Calculated properties

According to r²SCAN, Li3Cu2In5O10 (R-3m, no. 166) has a formation energy of -1.68 eV/atom. At the r2SCAN+rVV10 level, CaPbSb2I4 (P3m1, no. 156) shows a formation energy of -0.92 eV/atom. According to r²SCAN, BaSrBe4N4 (P4/m, no. 83) has a formation energy of -1.16 eV/atom. At the r²SCAN level, TaNbS (P4/nmm, no. 129) shows a formation energy of -0.77 eV/atom. According to r²SCAN, Li8Hg (P-31m) has a formation energy of -0.13 eV/atom. According to r2SCAN+rVV10, Sc2SiCl2 (P-3m1, no. 164) has a formation energy of -1.72 eV/atom. According to HSE, cubic fluoroperovskite RbBeF3 has a formation energy of -2.79 eV/atom. According to r²SCAN, Ge2O3S (C2) has a formation energy of -1.38 eV/atom. At the r2SCAN+rVV10 level, TlPt2S3 (P-3m1, no. 164) shows a formation energy of -0.53 eV/atom. At the r2SCAN+rVV10 level, TaNCl2 (Imm2, no. 44) shows a formation energy of -1.08 eV/atom. According to HSE, Cd6PtO8 (Fm-3m, no. 225) has a formation energy of -0.97 eV/atom. At the r²SCAN level, PbPd(CO3)2 (P-1) shows a formation energy of -1.21 eV/atom.